r²SCAN gives the (010) surface of Nb2AsP [Imm2] (5.1 Å film) (remark: doubtful: it includes the strain energy of another functional's geometry) an E_surf of 2.67 J/m^2. SevenNet-0 (machine-learned potential) predicts that a (010)-oriented surface of ordered Mg0.8Cd0.2O [No. 71] (4.4 Å film) has an E_surf of 0.71 J/m^2. GGA-PBEsol predicts that a (10-10)-oriented surface of CdSe3Zn2 [No. 186] (10.6 Å film) has an E_surf of 0.30 J/m^2. PET-OMat-S (machine-learned potential) predicts that a (001)-oriented surface of Pd4Se [No. 114] (5.6 Å film) has an E_surf of 0.90 J/m^2. GGA-PBE predicts that the (110) surface of Ti3Pd5 [P4/mmm] (11.7 Å film) has an E_surf of 1.49 J/m^2. GGA-PBEsol predicts that the (100) surface of In2AlP2Sb [Imm2] (10.5 Å film) has an E_surf of 0.59 J/m^2. PET-OMat-S (machine-learned potential) predicts that a (110)-oriented surface of PdSnTh [No. 216] (7.1 Å film) has an E_surf of 1.21 J/m^2. GGA-PBE gives a (100)-oriented surface of matlockite-type ClFSr [No. 129] (4.2 Å film) an E_surf of 0.22 J/m^2. GGA-PBEsol gives a (0001)-oriented surface of corundum-type Ga2O3 (4.5 Å film) an E_surf of 1.19 J/m^2. GGA-PBE predicts that the (11-20) surface of PtCoOSe [R3m] (6.1 Å film) (remark: doubtful: it includes the strain energy of another functional's geometry) has an E_surf of 0.70 J/m^2. r²SCAN predicts that a (11-20)-oriented surface of ordered Mg0.5Cd0.5S [No. 166] (11.4 Å film) has an E_surf of 0.85 J/m^2. AM05 gives a (010)-oriented surface of AsNb3P2 [No. 44] (15.2 Å film) (remark: doubtful: it includes the strain energy of another functional's geometry) an E_surf of 2.70 J/m^2. GGA-PBEsol gives a (010)-oriented surface of C3Ge5 [No. 8] (6.7 Å film) an E_surf of 0.44 J/m^2. GGA-PBEsol gives the (110) surface of NaAgO [I4/mmm] (19.9 Å film) an E_surf of 0.33 J/m^2. PET-OMat-S (machine-learned potential) gives the (001) surface of Mn [Fm-3m] (3.5 Å film) an E_surf of 2.36 J/m^2. PET-OMat-S (machine-learned potential) predicts that a (100)-oriented surface of BrCl4Cs2ITi [No. 107] (11.1 Å film) has an E_surf of 0.06 J/m^2.